La2NiSi [R3m] by HSE (remark: doubtful: it relaxed to a cell whose proportions differ from the given one's by over 8%) -> formation energy -0.60 eV/atom
PtGeSTe [C2/m] by BLYP (remark: doubtful: it includes the strain energy of another functional's geometry) -> formation energy 0.05 eV/atom
BaCdF4 [Cmc21] by vdW-DF-C09 (remark: doubtful: it includes the strain energy of another functional's geometry) -> formation energy -3.20 eV/atom
Y₅SbP₄ [Immm] by MACE-MPA-0 (machine-learned potential) -> formation energy -1.51 eV/atom
MnFe₃Co₂Ni₂ intermetallic [C222] by GGA-PBEsol (remark: doubtful) -> formation energy 0.02 eV/atom
RbNaAg₄Au₂S₄ [C2/m] by HSE -> formation energy -0.44 eV/atom
FrCs₃Pt₂H₄ (francium cesium platinum hydride) [Amm2] by r²SCAN -> formation energy -0.38 eV/atom
Zn₆Se₂TeS₃ [P1] by r²SCAN -> formation energy -0.85 eV/atom